First-principles data

Formula & Space group & System & Method & Electron work function [eV] \\
\hline
Pd$_{6}$Ge$_{2}$S(10$\bar{1}$0) surface & P$\bar{6}$2m & 17.9 Å film & HSE12s & 4.62 \\